Calculated properties

rev-vdW-DF2 predicts that the band of the bend of OH bonded to Si (the 3rd highest in wavenumber of 6 such; one mode per cell) at the reacting site before the step Si-O-H* + HfCl4 → Si-O-HfCl3* + HCl (earlier: SiCl4 binds at O-H and loses Cl as HCl, then H2O replaces the grafted group's Cl with OH, releasing HCl (three times)) on (101) surface of α-cristobalite SiO2 with 4.9 Q³ silanols/nm² (1.6 nm² cell) (remark: not checked against measurements) has an IIR per cell (E ⊥ surface) of 15 km/mol.
r²SCAN+rVV10 gives the band of the Si-H stretch of SiH bonded to Ge and two Si (one mode per cell) at the reacting site before the step H* + H* → H2(g) (at two bonded surface atoms (Ge-H and Ge-H)) on Si(110) with an adlayer of H (1.3 nm² cell) (remark: not checked against measurements) an IIR per cell (E ⊥ surface) of 11 km/mol.
rev-vdW-DF2 predicts that the band of the antisymmetric C-H stretch of CH3 bonded to Ga and Mo (one mode per cell) at the reacting site after the step GaMe3 → GaMe2* + Me* on bare Mo(110) surface (1.1 nm² cell) (remark: not checked against measurements; the product may have lower forms) has an IIR per cell (E ⊥ surface) of 0.1 km/mol.
rev-vdW-DF2 predicts that the band of the symmetric Si-O stretch of O bonded to C and Si (mixed with the O-C stretch of CH2 bonded to C and O; Ga-O stretch of O bonded to Ga and Si; one mode per cell) at the reacting site after the step O-H* + Si(OEt)4 → O-Si(OEt)3* + EtOH on a-InGaZnO4 surface at a coverage of 6.9 OH/nm² (1.2 nm² cell) (remark: not checked against measurements; one small patch, and a learned potential made the glass; the product may have lower forms) has an IIR per cell (E ⊥ surface) of 0.6 km/mol.
PBEsol predicts that the band of the skeletal bend at N bonded to two C, Hf and Si (mixed with the skeletal bend at Si bonded to two C, N and O; Hf-O stretch of O bonded to Hf and Si; one mode per cell) at the reacting site after the step O-H* + SiMe2(NMe2)2 → O-SiMe2(NMe2)* + HNMe2 on hydroxylated monoclinic HfO2(-111), with 2.3 terminal OH and 2.3 bridging OH per nm² (1.3 nm² cell) (remark: not checked against measurements; the product may have lower forms; rough, from few k-points) has an IR band intensity per simulation cell (sum over both field directions parallel to the surface) of 3.4 km/mol.
rev-vdW-DF2 gives the band of the bend of OH bonded to two Al (the 2nd highest in wavenumber of 4 such; one mode per cell) at the reacting site after the step O-H* + HfCl4 → O-HfCl3* + HCl on a-Al2O3 surface at a coverage of 7.2 OH/nm² (1.1 nm² cell) (remark: not checked against measurements; one small patch, and a learned potential made the glass; other bonds also changed, which the equation doesn't show; the product may have lower forms) an IIR per cell (E ⊥ surface) of 25 km/mol.
r²SCAN+rVV10 predicts that the band of the rock of CH3 bonded to Si (the higher in wavenumber of 2 such; 2 modes per cell) at the reacting site after the step N-H* + SiMe2(NMe2)2 → N-SiMe2(NMe2)* + HNMe2 on β-Si3N4(0001) with 6.0 NH2 and 6.0 NH per nm² (1.5 nm² cell) (remark: not checked against measurements; the product may have lower forms) has an IIR per cell (E ⊥ surface) of 1.3 km/mol.